First-principles data

Mo6V (R-3m), (0001) surface, 18.8 Å slab
functional: HISS
remark: doubtful: it includes the strain energy of another functional's geometry
surface energy: 3.54 J m-2

rhenium ditelluride (Pa-3), (001) surface, 6.5 Å slab
functional: DFT-r2SCAN
surface energy: 0.35 J m-2